{"compound": "Ra2AgF8", "space_group": "#71", "method": "DFT-r2SCAN", "hole mass along the a-axis [m_0]": 1.3}
{"compound": "KNa2AcBr6", "space_group": "R3", "method": "r2SCAN+rVV10", "mh* (ab plane) [m_0]": 16, "hole eff. mass (c direction) [m_0]": 13}
{"compound": "LaSeS", "space_group": "#14", "method": "DFT-r2SCAN", "hole eff. mass (c direction) [m_0]": 0.11, "hole effective mass along b [m_0]": 0.23, "hole mass along the a-axis [m_0]": 14}
{"compound": "RbTlRe2O8", "space_group": "P-3m1", "method": "r2SCAN+rVV10", "mh* (ab plane) [m_0]": 2.4}